Calculations on a Zn atom (bonded to 5 O at 1.99 to 2.23 Å) in amorphous In-Ga-Zn oxide (In:Ga:Zn = 1:2:1) (defect-free, quenched sample 3) with DFT-r2SCAN (remark: such values missed their lab check; a learned potential made the glass) yield a quadrupole coupling C_Q of ⁶⁷Zn of 19.8 MHz and a field-gradient asymmetry η of 0.58.

Calculations on the loss of one H atom from adsorbed N(CH3)2 to the Ni/Si-terminated NiSi(111) surface, leaving CH3NCH2* and H* with harmonic transition-state theory on RPBE//rev-vdW-DF2 yield a log10 of the forward rate constant in s⁻¹ (200 °C) of 2.4, a log10 of the forward rate constant in s⁻¹ (300 °C) of 4.1, a log10 of the forward rate constant in s⁻¹ (400 °C) of 5.4 and a log10 of the backward rate constant in s⁻¹ (300 °C, per site at unit coverages) of 2.1.

Calculations on a stack of nitrided SiO2 on Si(001) (at interface 2) with HISS (remark: one small model of the interface; the same calculation in HSE06 missed its lab check) yield a valence band offset (VBM of Si less that of amorphous SiO2) of 4.27 eV and a conduction band offset (CBM of amorphous SiO2 less that of Si) of 2.86 eV.

Calculations on the decomposition of adsorbed Si2H6 to adsorbed SiH3SiH2 and adsorbed H on silicon-terminated TiSi(210) (indexed with b < c < a) with r²SCAN+rVV10//rev-vdW-DF2 (remark: the same calculation in rev-vdW-DF2 missed its lab check; the barrier may be far too high, as the path may not begin at the reactant's lowest pose) yield an energy of the transition state relative to the gas-phase reactant of -1.40 eV.